First-principles data

[DFT-r2SCAN] Ba6Au3O (space group #36): Vzz at the O nucleus = 0.30 ×10²¹ V/m², quadrupole asymmetry parameter for oxygen = 0.56, absolute value of the nuclear quadrupole coupling constant of oxygen = 0.189 MHz, highest nuclear quadrupole resonance frequency of oxygen = 0.054 MHz
[DFT-HSE06] Rb3UCl6 (space group #14): computed energy gap = 2.98 eV